Simulation summary

According to MACE-MPA-0 (machine-learned potential), Cu2 Ni1 Pd4 (#12) has a cell volume per atom of 13.9 Å^3/atom.

According to PBEsol, P1 Pd6 Sb2 (#189) has a cell volume per atom of 16.1 Å^3/atom.

According to r2SCAN, La1 N1 Ru2 Si2 (#139) has a cell volume per atom of 16.0 Å^3/atom.

At the PET-OMAD-S (machine-learned potential) level, Rh4As4Te3Se (R3) shows a cell volume per atom of 19.0 Å^3/atom.

At the r2SCAN level, ordered Al0.5Ga0.5BiV2O8 (#1) shows a cell volume per atom of 11.5 Å^3/atom.

At the PET-OMat-S (machine-learned potential) level, Ge4 Lu1 Sc3 (#8) shows a cell volume per atom of 19.9 Å^3/atom.

At the PET-OMAD-S (machine-learned potential) level, ordered Sc0.5In0.5N (#26) shows a cell volume per atom of 14.8 Å^3/atom.

At the r2SCAN level, Mn1 Mo3 V4 (#229) shows a cell volume per atom of 13.7 Å^3/atom.

According to PBEsol, Eu1 Ir1 Sn2 (#63) has a cell volume per atom of 22.3 Å^3/atom.

At the r2SCAN level, Pt6CuNi3Al6 (I4mm) shows a cell volume per atom of 13.8 Å^3/atom.

According to PET-OMat-S (machine-learned potential), Cu2Zn3 (Fdd2) has a cell volume per atom of 13.4 Å^3/atom.

According to PET-OMAD-S (machine-learned potential), Cd3 Ge1 La4 (#123) (remark: doubtful: it relaxed to a cell whose proportions differ from the given one's by over 8%) has a cell volume per atom of 27.7 Å^3/atom.